formula & case & method & density of states within about 0.4 eV of the Fermi energy [states/eV per atom] \\
\hline
L12 PtCu$_{3}$ & Bi substitutional on Pt (BiPt), 1-in-8 replacement & HSE12s & 0.199 \\